| Formula | Space group | System | Method | Remark | Result |
|---|---|---|---|---|---|
| ScAgGa | P-6m2 | - | MACE-MPA-0 (machine-learned potential) | - | lowest ω_opt(Γ) (< 0 if imaginary) 67.42 1/cm |
| KRbCd2Ir2Cl12 | C2 | +1% uniaxial strain along [100] | r2SCAN | - | length of lattice vector a 15.66 Å; lattice parameter b 11.32 Å; c-axis lattice parameter 6.524 Å; density 3.673 g/cm^3; average distance from each atom to its closest neighbor 2.484 Å; shortest center-to-vertex distance in the Rb coordination polyhedron 3.222 Å |
| BSe | R-3m | - | r²SCAN+D4 | - | theoretical energy band gap 2.1 eV |
| KPH | P1 | +3% uniaxial strain along [100], other dimensions held | PBEsol | doubtful | reciprocal of the direction-averaged inverse hole effective mass 2.068 m_0 |